DFT results

Within r2SCAN+rVV10//rev-vdW-DF2, the splitting of surface-bound PF2 into surface-bound PF and one fluorine adatom on the nickel/silicon-terminated (010) face of NiSi (b the shortest axis, c the longest) (remark: the same calculation in rev-vdW-DF2 missed its lab check) is found to have an activation energy (Ea) relative to the adsorbed reactant state of 0.19 eV. Within optB88-vdW//rev-vdW-DF2, the reaction Al(CH3CH(CH2)CH3)(Cp)* → Al(CH3CH(CH2)CH3)* + (Cp)* on Al-terminated Al3Ta(110) (remark: the same calculation in rev-vdW-DF2 missed its lab check) is found to have an activation energy (Ea) relative to the adsorbed reactant state of 0.57 eV. Within RPBE//rev-vdW-DF2, the reaction CH2CHCHC* → CHCHCHC* + H* on Si-terminated Mo3Si(110) is found to have an activation energy (Ea) relative to the adsorbed reactant state of 0.94 eV. Within rev-vdW-DF2, Ir(CH2CHCH2)(CO)* dissociation into Ir(CO)* and CH2CHCH2* on Ir(111) (remark: this method missed its lab check) is found to have an activation energy (Ea) relative to the adsorbed reactant state of 0.62 eV. the dissociation of adsorbed MoONCl into adsorbed MoOCl and N on Mo/N-terminated β-Mo2N(001) was studied in rev-vdW-DF2 (remark: this method missed its lab check), where its activation energy (Ea) relative to the adsorbed reactant state equals 1.24 eV. scission of SiCl3CH3* into SiCl2CH3* and Cl* on the (011) face of PtSi terminated by Si (axes b < a < c) was studied in optB88-vdW//rev-vdW-DF2 (remark: the same calculation in rev-vdW-DF2 missed its lab check), where its activation energy (Ea) relative to the adsorbed reactant state equals 0.73 eV and its ETS − E(gas-phase reactant) equals 0.20 eV. Within rev-vdW-DF2, the reaction Mo(cyclo[CCHCHCHCH])(Cp)* → Mo(Cp)* + cyclo[CCHCHCHCH]* on Mo(111) (remark: this method missed its lab check) is found to have an activation energy (Ea) relative to the adsorbed reactant state of 0.74 eV. CH2C(C)CH* dissociation into CH2CC* and CH* on Ru(0001) was studied in optB88-vdW//rev-vdW-DF2 (remark: the same calculation in rev-vdW-DF2 missed its lab check), where its activation energy (Ea) relative to the adsorbed reactant state equals 0.77 eV. Within r2SCAN+rVV10//rev-vdW-DF2, cyclo[C(CH2CH3)CH2CH2CH2CH]* → cyclo[C(CH2CH3)CH2CH2CHCH]* + H* on Rh(111) (remark: the same calculation in rev-vdW-DF2 missed its lab check; the slab's lower magnetic state isn't used) is found to have an activation energy (Ea) relative to the adsorbed reactant state of 0.30 eV and an ETS − E(gas-phase reactant) of -1.52 eV. the reaction Ru(Me-amd)(CO)2* → Ru(Me-amd)(CO)* + CO* on Al-terminated RuAl(100) (Me-amd: N,N'-dimethylacetamidinate) was studied in RPBE//rev-vdW-DF2 (remark: the saddle has no imaginary mode on a rigid slab; the barrier may be too low, as DFT didn't follow the whole path), where its activation energy (Ea) relative to the adsorbed reactant state equals 1.40 eV. TiHF3* → TiF3* + H* on the Al-terminated Al3Ti(110) surface was studied in optB88-vdW//rev-vdW-DF2 (remark: the same calculation in rev-vdW-DF2 missed its lab check), where its activation energy (Ea) relative to the adsorbed reactant state equals 0.89 eV. Within optB88-vdW//rev-vdW-DF2, the surface reaction AlHBr_ads → AlBr_ads + H_ads on Al3Sc(111), Al/Sc termination (remark: the same calculation in rev-vdW-DF2 missed its lab check) is found to have an activation energy (Ea) relative to the adsorbed reactant state of 0.44 eV. Within optB88-vdW//rev-vdW-DF2, the reaction AlF3* → AlF2* + F* on Al/Rh-terminated RhAl(110) (remark: the same calculation in rev-vdW-DF2 missed its lab check) is found to have an activation energy (Ea) relative to the adsorbed reactant state of 0.67 eV and an ETS − E(gas-phase reactant) of -1.43 eV. Within RPBE//rev-vdW-DF2, the decomposition of adsorbed SiCl2N(C(CH3)(NCH3))(CH3) to adsorbed N,N'-dimethylacetamidinate and adsorbed SiCl2 over the Co/Si-terminated (100) surface of CoSi (Me-amd: N,N'-dimethylacetamidinate) is found to have an activation energy (Ea) relative to the adsorbed reactant state of 0.59 eV. the surface reaction Ti(NH3)Cl2_ads → Ti(NH2)Cl2_ads + H_ads on TiN(100), N/Ti termination was studied in r2SCAN+rVV10//rev-vdW-DF2 (remark: the same calculation in rev-vdW-DF2 missed its lab check), where its activation energy (Ea) relative to the adsorbed reactant state equals 0.69 eV. Within rev-vdW-DF2, the reaction CH3C(O)CHC(O)CHO* → CH3C(O)CHC(O)CO* + H* on Cu(111) (remark: this method missed its lab check) is found to have an activation energy (Ea) relative to the adsorbed reactant state of 0.88 eV.